Calculated properties

[DFT (PBE)] CoCu [Pmmn]: magnetic moment = 0.76 Bohr magnetons per atom